Calculated properties

Within HSE06 on r²SCAN geometries, an O atom (bonded to 1 In, 1 Ga and 1 Zn; 3.24 Å from the defect) at an O vacancy (charge 0; the missing O was bonded to 2 In and 1 Ga; nearest metals Ga at 1.4 Å, In at 1.7 Å, In at 2.3 Å, Ga at 3.3 Å and Zn at 3.8 Å) in a-InGaZnO4 at a low density of 4.75 g/cm³ (remark: such values missed their lab check; a learned potential made the glass) is found to have a ¹⁷O quadrupole coupling C_Q (eQV_zz/h) of 4.65 MHz.
Within harmonic transition-state theory on rev-vdW-DF2, MoOCl4(ads) → MoCl4(ads) + O(ads) on Mo(110) at a C2H5 precoverage of 3.6 nm⁻² (supercell area of 1.12 nm²) (remark: this method missed its lab check on clean surfaces' barriers; the layer rearranges into a higher form than its reference, and a lower one may exist; an adsorbed state may be short-lived; it may split as it lands; the barrier may be too high, as the path starts above the reactants' lowest state; may be too fast, as any rise to the separated fragments isn't counted) is found to have a lg(k_fwd/s⁻¹) at 200 °C of 6.9, a lg(k_fwd/s⁻¹) at 300 °C of 7.9 and a lg(k_fwd/s⁻¹) at 400 °C of 8.6.
A Si atom (in Cl5Si2; bonded to 2 Cl and Si, and to O of the surface) of reacted Si2Cl6 (split into Cl5Si2 (on O) and Cl (with no bond to the surface)) on amorphous HfO2 with 6.7 OH per nm² (coverage 0.84 per nm²) was studied in HSE06 ΔSCF on r²SCAN+rVV10 geometries (remark: not checked against measurements; one small patch, and a learned potential made the glass; other products may be lower), where its Si 2p3/2 core-level shift with respect to Si bound to 3 Cl and another Si in gaseous Si2Cl6 equals -2.30 eV.
Si on the Hf site (Si_Hf) in HZO (HfZrO4) [P21, no. 4] (atomically ordered alloy) was studied in r²SCAN (remark: this charge state isn't settled), where its nearest-neighbour Si–O distance, charge state +1 equals 1.78 Å and its Si dopant offset from the lattice site at q = +1 equals 0.38 Å.
Within r²SCAN+rVV10, the reaction Si-H* + SiHCl3 → Si-SiHCl2* + HCl on H–Si(110) (every top-layer Si singly H-terminated) (surface cell area 1.25 nm²) (remark: this method missed its lab check on barriers) is found to have an activation barrier from the adsorbed state of 2.50 eV and a ΔETS (vs. separated reactants) of 2.21 eV.
Within r²SCAN+rVV10, polar o-HfO2 co-doped on the cation sublattice with Sc (12.5%) and Nb (12.5%) (cell and ions relaxed to zero stress, single Hf24Sc4Nb4O64 SQS cell, single-domain state, 1 along the long axis, 3 along P measured from the fluorite phase) (remark: not checked against measurements) is found to have a piezoelectric tensor component e33 of -1.42 C/m2, a piezoelectric tensor component e31 of -2.02 C/m2, a piezoelectric tensor component e32 of -1.68 C/m2, a piezoelectric tensor component e15 of -0.34 C/m2 and a piezoelectric tensor component e24 of 0.69 C/m2.
The reaction O-H* + Hf(MeCp)2Me2 → O-Hf(MeCp)Me2* + MeCpH (Hf(MeCp)2Me2 = dimethylbis(methylcyclopentadienyl)hafnium) on hydroxylated m-ZrO2(-111) with 4.5 bridging OH/nm² (surface cell area 1.33 nm²) was studied in optB88-vdW//r²SCAN+rVV10 (remark: r2SCAN+rVV10 missed its lab check on barriers; a lower path may exist), where its activation barrier from the adsorbed state equals 1.11 eV and its ΔETS (vs. separated reactants) equals -0.09 eV.
Within RPBE//r²SCAN+rVV10, the reaction HfCl4 → HfCl3* + Cl* (dissociative adsorption) on bare bixbyite In2O3(111) (1.78 nm² supercell) (remark: not checked against measurements; other bonds change too) is found to have an E_ads before reaction (negative = bound) of -0.81 eV and an E_rxn (product vs. separated reactants) of -0.82 eV.